* RbMgSbCl6 [#149]: DFT-PBEsol orientationally averaged effective hole mass (harmonic average) 4.059 m₀
* Rb2CdO2 [#72]: r2SCAN+D3(BJ) (remark: doubtful) orientationally averaged effective hole mass (harmonic average) 3.046 m₀
* Ga3Al2As4Sb [#160]: TM (remark: doubtful: the cell isn't fully relaxed) orientationally averaged effective hole mass (harmonic average) 0.169 m₀
* ScYS3 [R3c]: r2SCAN+D3(BJ)-ATM orientationally averaged effective hole mass (harmonic average) 0.568 m₀
* KGaSiS4 [#82]: DFT-PBEsol orientationally averaged effective hole mass (harmonic average) 1.692 m₀, modulus of rigidity (Hill average) 14.04 GPa, E_Hill 35.52 GPa, elastic stiffness constant C11 54.81 GPa, elastic stiffness constant C12 14.28 GPa
* AgAu3Br3I [#8]: DFT-PBEsol (remark: doubtful) orientationally averaged effective hole mass (harmonic average) 1.338 m₀
* Rb2NaTa3O9 [#164]: DFT-PBEsol (remark: doubtful) orientationally averaged effective hole mass (harmonic average) 1.481 m₀
* CaHgCl2 [#166]: DFT-PBEsol orientationally averaged effective hole mass (harmonic average) 1.278 m₀, modulus of rigidity (Hill average) 4.54 GPa, E_Hill 11.55 GPa, elastic stiffness constant C11 28.17 GPa, elastic stiffness constant C12 6.69 GPa
* Ba2Ga2TaNbO10 [#2]: HLE16 orientationally averaged effective hole mass (harmonic average) 3.270 m₀
* Sr3Ag2Mg2P4 [#164]: rMS-RPBEl orientationally averaged effective hole mass (harmonic average) 0.156 m₀
* K2Cd2SnTe4 [#12]: mTASK (remark: doubtful) orientationally averaged effective hole mass (harmonic average) 0.666 m₀
* MgHg3ZnS5 [#160]: DFT-r2SCAN orientationally averaged effective hole mass (harmonic average) 0.238 m₀